Computed values

Calculations on Cl on S's site near the interface of amorphous HfO2 on monolayer MoS2 (1.3 Å into the monolayer MoS2 from interface 1) with HSE06+D3(BJ) (remark: one site in one model; a metastable level; includes a wider rearrangement of the stack; a broken-symmetry spin state; its depth differs with its charge; this method missed its lab check) yield a -1/-2 transition energy above the valence-band top of single-layer MoS2 of 1.57 eV. Calculations on the gas-phase dissociation MeNHNH2 → CH3NHNH + H (parent molecule: methylhydrazine) with B2GP-PLYP-D3(BJ)//ωB97X-D3(BJ) (remark: not checked against measurements) yield a bond dissociation energy D_0 of 3.31 eV. With DFT (r2SCAN), we obtain for a Zn atom (neighbours O at 1.99, 2.00 and 2.17 Å; H at 1.73 Å; nearest metal Zn at 2.72 Å; 1.73 Å from the defect) at an O vacancy holding one H (charge -1; as H on metal; the missing O was bonded to 2 In and 2 Zn; nearest metals Zn at 1.8 Å, In at 2.1 Å, Zn at 2.1 Å, In at 2.4 Å and Ga at 3.3 Å) in amorphous InGaZnO4 (cooled at 270 K/ps) (remark: not checked against measurements; a learned potential made the glass; it may ionize in a larger cell; metals trap two of the electrons, and in HSE06 such forms are almost never as stable as charge +1; without the cell's charged background, about 0.2 eV higher per unit of positive charge; with the core hole its sign may differ) a ΔE_B(Zn 1s, initial state) with respect to the pristine-film Zn average of 0.88 eV and an initial-state Zn 1s core-level binding energy shift relative to the same atom in the defect-free structure of 0.88 eV. Calculations on an isolated neutral Li–K atom pair (energies in the center-of-mass system, collision at zero impact parameter, lowest state found) with scalar-relativistic Hartree-Fock (remark: not checked against measurements) yield a minimum internuclear distance at a collision energy of 1000 eV of 0.2443 angstrom and a minimum internuclear distance at a collision energy of 3000 eV of 0.1284 angstrom. With LAK on r2SCAN geometries, we obtain for an In atom (bonded to 5 O; 3.70 Å from the defect) at an O vacancy (charge 0; the missing O was bonded to 2 In and 1 Ga; nearest metals In at 1.7 Å, In at 1.9 Å, Ga at 2.3 Å, In at 3.3 Å and In at 3.7 Å) in amorphous In-Ga-Zn oxide (In:Ga:Zn = 3:1:2) (remark: such values missed their lab check, which had only other elements; a learned potential made the glass; it may ionize in a larger cell) an indium-115 quadrupolar coupling C_Q of -193 MHz. With ωB97M-V//ωB97X-D3(BJ), we obtain for the abstraction reaction MoO2F2 + SiH3 → MoO2F + SiH3F in the gas phase an Eckart tunnelling correction κ for the highest-energy TS at 100 °C of 1, an Eckart tunnelling correction κ for the highest-energy TS at 200 °C of 1, an Eckart tunnelling correction κ for the highest-energy TS at 300 °C of 1 and an Eckart tunnelling correction κ for the highest-energy TS at 400 °C of 1. With HSE06-D3(BJ)//r2SCAN+rVV10 with a CCSD(T) cluster correction, we obtain for the etch step (*O)SiF3 + CH3F(g) → *OCH3 + SiF4(g) (CH3F breaking the last Si-O back bond; once the site has reacted with 2 HF) on noncrystalline SiO2 surface with 4.1 OH per 100 Å² (four-coordinate Si site, Si-F = 1.56/1.57/1.57 Å and Si-O = 1.60 Å in the initial state, 1.60 Å bond dissociates, 1.45 nm² periodic cell) (remark: not checked against measurements; one patch of a glass that a learned potential made; one site of one small amorphous model; the surface is metastable, as it has a lower form) an energy of adsorption before reaction (negative = favourable) of -0.34 eV, an energy of reaction for infinitely separated reactants and products of 0.09 eV and a reaction energy before product desorption (relative to isolated reactants) of -0.21 eV. Calculations on the gas-phase ligand exchange Pt(CH3)2(CO)2 + BH3 → PtH(CH3)(CO)2 + BH2CH3 with PW6B95-D3(BJ)//ωB97X-D3(BJ) (remark: not checked against measurements) yield a H(TS) − H(separated reactants) at 298 K on the singlet (S = 0) surface of -1.0 kJ/mol. Calculations on iPrOH adsorbed on bare Ta(110) (coverage 0.81 per nm², intact) with vdW-DF2 (remark: at best metastable, as a reacted form is lower in r2SCAN+rVV10) yield a d_min(O_ads-Ta_surf) of 2.49 angstrom. Calculations on the gas-phase dissociative electron attachment e⁻ + Al(CH2tBu)Cl2 → Al(CH2tBu)Cl⁻ + Cl with r2SCAN-D4//ωB97X-D3(BJ) (remark: not checked against measurements) yield a thermochemical reaction threshold ΔE(0 K) of 3.62 eV. With DFT (r2SCAN), we obtain for oxygen displaced off-center from the silicon lattice site in NiSi [#62] (remark: not checked against measurements) a relative formation energy of O (most stable site = 0) under extreme Ni-rich conditions, at which a native defect forms at no energy cost of 0.00 eV, a relative formation energy of O (most stable site = 0) under extreme Si-rich conditions, at which a native defect forms at no energy cost of 3.86 eV and a defect formation energy relative to the lowest-energy O site, with chemical potentials halfway between their extremes of 1.75 eV. Calculations on the reaction of SiF3(N(SiH3)2) with H2O in water to form SiF3(OH) and SiH3(NHSiH3) (1 M in pure H2O, no dissociation, no explicit solvent waters) with DLPNO-CCSD(T)/CBS//B3LYP-D4 plus ωB97M-V/SMD solvation (remark: checked against only a few measurements) yield a ΔG of reaction (25 °C) of -39.1 kJ/mol. Calculations on gaseous SiCl(OH)3 (name: chlorotrihydroxysilane) with ωB97M-V//ωB97X-D3(BJ) (remark: not checked against measurements; the ion is at best metastable) yield an EA_ad (anion is a loosely bound fragment complex) of -0.33 eV and an anion VDE (anion is a weakly bound complex of fragments) of 3.94 eV. With DD-PBE0 on HSE06 geometries, we obtain for a N atom occupying an O lattice site in HfSiO4 [#141] (charge 0, spin 1/2, about Cs symmetry, nucleus: O with 1 Si at 1.63 Å and 2 Hf at 2.11 to 2.28 Å, 2.82 Å from the atom with the most spin, mean of 2 alike) a ¹⁷O A_iso of -8.06 MHz, an anisotropic ¹⁷O hyperfine coupling constant b (A∥ = a + 2b) of -3.68 MHz and a Voronoi atomic spin population ρ of 0.021 electrons. Calculations on the reactant complex (RC) of the oxidative addition Co(CO)3(g) + SiH2Cl2(g) → Co(SiH2Cl)Cl(CO)3(g) (spin multiplicity 2) with PW6B95-D3(BJ)//ωB97X-D3(BJ) (remark: not checked against measurements) yield an enthalpy relative to the separated reactants at 298 K of -48.6 kJ/mol. Calculations on the gas-phase dissociative electron attachment e⁻ + AlMe(OSiH3) → Al(OSiH3) + CH3⁻ with PBE0-D3(BJ)//ωB97X-D3(BJ) (remark: not checked against measurements) yield a thermochemical reaction threshold ΔE(0 K) of 1.55 eV.